{"compound": "LiBa3Sc2InAs2O5", "space_group": "I-4m2", "system": "light: sun, lifetime: 1, gap: HSE06, bands: semilocal", "method": "HSE06, with r2SCAN's spin-orbit correction", "computed band gap in the cell [eV]": 1.77}
{"compound": "gamma-molybdenum monocarbide", "method": "r2SCAN", "shear modulus [GPa]": 254, "Young's modulus [GPa]": 618}
{"compound": "Ti2OSe2", "space_group": "Pnma", "method": "r2SCAN+rVV10", "largest atomic moment [μB]": 0.65, "magnetisation [T]": 0.06, "size of the spin polarisation at Fermi level [%]": 10, "lead of parallel spins over the best other order [meV per magnetic atom]": -10}
{"compound": "Al2 Fe2 Hf1 Mg1 O12 V2", "space_group": "P1", "method": "r2SCAN+U", "volume [Å³/atom]": 10.1}